Simulation summary

NbWO4 [Pm] | RPA@r2SCAN (remark: doubtful: the cell and its end members may not have kept one structure) | energy of mixing from NbO2 and WO2 in the R3m structure 12.00 meV/atom
NbW3O8 [R3m] | r2SCAN+D3(BJ) (remark: doubtful: the cell and its end members may not have kept one structure) | energy of mixing from NbO2 and WO2 in the R3m structure -16.22 meV/atom
Nb3WO8 [R3m] | rVV10 (remark: doubtful: the cell and its end members may not have kept one structure) | energy of mixing from NbO2 and WO2 in the R3m structure 3.099 meV/atom